Computed values

BaYCrNiO5 in P4mm, no. 99 by DFT-PBEsol → density of states within about 0.2 eV of the Fermi level 0.469 states/eV per atom, spin polarisation near the Fermi level 72.77 %, largest spin moment on one atom 2.259 μB
1T-titanium diselenide, under uniaxial strain of +0.75% in the [1-100] direction by vdW-DF3-opt1 → density of states within about 0.2 eV of the Fermi level 0.311 states/eV per atom, mean Fermi velocity 3.379 10⁵ m/s
LaY2B6 in R-3m by hybrid DFT (HSE06) → density of states within about 0.2 eV of the Fermi level 0.312 states/eV per atom
Pd5Ag2S in I4mm, no. 107 by MS-B86bl → density of states within about 0.2 eV of the Fermi level 0.378 states/eV per atom
Zr6CuSn in Pm-3, no. 200, under uniaxial strain of -1% in the [111] direction by DFT (r2SCAN) → density of states within about 0.2 eV of the Fermi level 0.677 states/eV per atom, energy relative to the unstrained cell 0.824 meV/atom, uniaxial stress, positive in tension -1.219 GPa
PtSi2 in Pnnm, no. 58, using the PtGe2 cell parameters by DFT-PBEsol → density of states within about 0.2 eV of the Fermi level 0.379 states/eV per atom, shear modulus (Hill average) 59.95 GPa, Young's modulus (Hill average) 148.8 GPa, Poisson's ratio (Hill average) 0.241, longitudinal speed of sound in a polycrystal 4.693 km/s, transverse speed of sound in a polycrystal 2.741 km/s
NbMoTe4 in R3m, no. 160, at a pressure of 1.5 GPa by vdW-DF2 → density of states within about 0.2 eV of the Fermi level 0.515 states/eV per atom
TiTaRe4 in F-43m, no. 216 by rev-vdW-DF2 → density of states within about 0.2 eV of the Fermi level 1.281 states/eV per atom
TiTaW4 in F-43m, no. 216 by DFT-PBEsol → density of states within about 0.2 eV of the Fermi level 0.534 states/eV per atom
Fe5Si in P-62m, no. 189 by DFT-PBEsol → density of states within about 0.2 eV of the Fermi level 1.142 states/eV per atom, spin polarisation near the Fermi level 16.28 %, largest spin moment on one atom 0.958 μB, magnetocrystalline anisotropy (positive for an easy axis) -0.009 meV/atom, magnetocrystalline anisotropy per volume (positive for an easy axis) -0.142 MJ/m³, orbital moment of the most magnetic element 0.023 μB
Tm3PbB in Pm-3m, no. 221, using the Tm3PbC cell parameters by DFT (r2SCAN) → density of states within about 0.2 eV of the Fermi level 1.855 states/eV per atom, spin polarisation near the Fermi level -82.11 %, largest spin moment on one atom 1.728 μB
Sr5Ba in P4/mmm, no. 123, using the Sr5Ca cell parameters by WC → density of states within about 0.2 eV of the Fermi level 1.097 states/eV per atom
TiNi2Al5 in I4/mmm, no. 139 by DFT-PBEsol → density of states within about 0.2 eV of the Fermi level 0.305 states/eV per atom
Ta3CrW2C3 in P3m1, no. 156 by WC → density of states within about 0.2 eV of the Fermi level 0.399 states/eV per atom
Cd5S2Te3 in R-3m by DFT-PBEsol → density of states within about 0.2 eV of the Fermi level 0.266 states/eV per atom
Mg4Sn3 in Immm, no. 71, at a pressure of 1 GPa by r2SCAN+SOC → density of states within about 0.2 eV of the Fermi level 0.364 states/eV per atom
CoPtCu3Al3 in P4mm by DFT (r2SCAN) → density of states within about 0.2 eV of the Fermi level 0.249 states/eV per atom, spin polarisation near the Fermi level 15.51 %, shear modulus (Hill average) 64.87 GPa, Young's modulus (Hill average) 172.1 GPa, elastic constant C11 195.4 GPa, elastic constant C12 147.7 GPa
La3Pd2Ge4 in C2/m, no. 12, under uniaxial strain of +0.5% in the [010] direction by DFT (r2SCAN) → density of states within about 0.2 eV of the Fermi level 0.507 states/eV per atom, energy relative to the unstrained cell 0.184 meV/atom, uniaxial stress, positive in tension 0.428 GPa
rock-salt hafnium mononitride in Fm-3m, no. 225, uniaxially strained by +2.4% along [111], zero transverse strain by DFT-PBEsol → density of states within about 0.2 eV of the Fermi level 0.309 states/eV per atom, mean Fermi velocity 10.53 10⁵ m/s, energy relative to the unstrained cell 8.484 meV/atom, uniaxial stress, positive in tension 10.36 GPa
CrCo2 in Cmcm, no. 63, under biaxial strain of -2% in the (001) plane by DFT (r2SCAN) → density of states within about 0.2 eV of the Fermi level 1.046 states/eV per atom, energy relative to the unstrained cell 16.65 meV/atom, mean in-plane stress, positive in tension -13.63 GPa
Cs2NaNbOF5 in I4mm, no. 107, under uniaxial strain of -1% in the [110] direction by DFT-PBEsol → density of states within about 0.2 eV of the Fermi level 0.538 states/eV per atom, energy relative to the unstrained cell 0.637 meV/atom, uniaxial stress, positive in tension -0.533 GPa
SrCu in P63/mmc, no. 194 by HSEsol → density of states within about 0.2 eV of the Fermi level 0.465 states/eV per atom
Nb2MoGe2Si4 in C2, no. 5, at a pressure of 6 GPa by LAK → density of states within about 0.2 eV of the Fermi level 0.300 states/eV per atom
HfRhAgSn in F-43m, no. 216 by DFT-PBEsol → density of states within about 0.2 eV of the Fermi level 0.297 states/eV per atom, mean Fermi velocity 3.159 10⁵ m/s, elastic constant C11 150.2 GPa, elastic constant C12 166.1 GPa, elastic constant C44 62.37 GPa
MoCo7 in P-6m2, no. 187 by DFT (r2SCAN) (remark: doubtful) → density of states within about 0.2 eV of the Fermi level 1.062 states/eV per atom, spin polarisation near the Fermi level -26.70 %, shear modulus (Hill average) 84.11 GPa, Young's modulus (Hill average) 222.2 GPa, elastic constant C11 355.9 GPa, elastic constant C12 202.5 GPa
V3In in P63/mmc, no. 194 by hybrid DFT (HSE06) (remark: doubtful: the average over energy may be far from the value at the Fermi level itself, and can even change the other way) → density of states within about 0.2 eV of the Fermi level 0.741 states/eV per atom
Mn3Pt in Pm-3n, no. 223, 120° magnetic order by DFT (LDA) → density of states within about 0.2 eV of the Fermi level 1.407 states/eV per atom, largest spin moment on one atom 0.884 μB [experiment: Mn3Pt (cubic, Pm-3m): ordered moment = 3 μB (for Mn, 77 K)]
Pt2GeSi2 in P63/mmc, no. 194 by DFT (r2SCAN) → density of states within about 0.2 eV of the Fermi level 0.293 states/eV per atom
GdZn2Ge2 in I4/mmm, no. 139 by DFT (r2SCAN) → density of states within about 0.2 eV of the Fermi level 0.304 states/eV per atom, spin polarisation near the Fermi level -4.38 %, largest spin moment on one atom 6.818 μB
β′-TaRu, under biaxial strain of -0.5% in the (100) plane by DFT-PBEsol → density of states within about 0.2 eV of the Fermi level 0.996 states/eV per atom, mean Fermi velocity 4.901 10⁵ m/s, energy relative to the unstrained cell 1.009 meV/atom, mean in-plane stress, positive in tension -1.794 GPa
MgCoSn2 in Cmcm, no. 63 by DFT (LDA) → density of states within about 0.2 eV of the Fermi level 0.399 states/eV per atom
LaPtAlO6 in P312, no. 149 by vdW-DF3-opt1 → density of states within about 0.2 eV of the Fermi level 0.888 states/eV per atom